Calculated properties

Ir-Pt compound Ir8Pt in I4/mmm; HSE03; DOS within ~0.2 eV of EF: 0.853 states/eV per atom
Mg5MnS6 (magnesium manganese sulfide) in C2/m, neutral magnesium vacancy (site 2 of 3), pure-element reservoirs, 36-atom supercell; DFT (r2SCAN); defect formation energy: 4.13 eV
Mg-La-Cu-Ga compound MgLaCu2Ga2 in P-3m1; DFT (r2SCAN); DOS within ~0.2 eV of EF: 0.536 states/eV per atom
Ta2Co2AlSb (tantalum cobalt aluminum antimonide) in I-42d, (110) facet, 8.2 Å thick layer; optPBE-vdW; work function Φ: 4.46 eV
Ti-Pd compound Ti2Pd3 in Cmcm, (100) facet, 21.1 Å thick layer; DFT-PBEsol; DOS within ~0.2 eV of EF: 1.114 states/eV per atom
CaLa3Fe4O12 in Pm, neutral O vacancy (site 1 of 8), 40-atom cell; DFT (r2SCAN); maximum host-atom displacement Δr_max: 0.135 Å
SrYAuSe2S in Pm; hybrid DFT (HSE06) (remark: doubtful: the cell and its end members may not have kept one structure); formation energy referenced to the P21/m phases of SrYAuSe3 and SrYAuS3: 17.75 meV/atom
Nb2VAu2 in I4/mmm, (001) surface, 15.2 Å film; r2SCAN+SOC; computed energy band gap: 0.00 eV
Nb2WSi2 in P4/mbm; vdW-DF3-opt1; volume: 15.2 Å3/atom
HfNiSi2 (hafnium nickel silicide) in P4/nmm, gold incorporated on the nickel sublattice, 1 in every 8 substituted; DFT-PBEsol; DOS within ~0.4 eV of EF: 0.589 states/eV per atom
La-Pd-Sn compound La2Pd2Sn in P4/mbm, (100) facet, 3.9 Å thick layer; DFT (r2SCAN); mean distance to the closest neighbouring atom: 2.807 Å; height difference between the highest and lowest nuclei in the film: 2.313 Å; min. internuclear distance: 2.787 Å
LaMnFeSi2 (lanthanum manganese iron silicide) in I-4m2, (100) facet, 5.9 Å thick layer; DFT (r2SCAN); surface energy σ: 1.55 J/m2